First-principles data

Task: estimate the r2SCAN result for an O atom (bonded to 2 In and 1 Ga; 3.02 Å from the defect) at an O vacancy holding one H (charge +1; as H on metal; the missing O was bonded to 4 In; nearest metals In at 2.0 Å, In at 2.3 Å, In at 2.4 Å, In at 2.4 Å and In at 3.4 Å) in amorphous InGaZnO_x (In/Ga/Zn molar ratio 3/1/2) (remark: such values missed their lab check; a learned potential made the glass; the structure isn't a minimum in HSE06; includes a lasting rearrangement of the glass).
Answer: quadrupole coupling C_Q of ¹⁷O 4.44 MHz and field-gradient asymmetry η 0.89